Computed values

According to r²SCAN, TiW₃ (space group Fm3̄m, cubic) has a formation enthalpy of -0.04 eV per atom.
According to the RPA on the volume (on r2SCAN's orbitals), TiNbC₂ (space group R3̄m, rhombohedral) has a volume in the random-phase approximation of 10.64 A^3/atom.